First-principles data

Formula & Symmetry & Case & Method & γ$_{surf}$ [J/m²] \\
\hline
GaIn$_2$SbAs$_2$ & P3m1, No. 156 & (11$\bar{2}$0) facet, film 6.6 angstroms in thickness & DFT (PBE) & 0.5 \\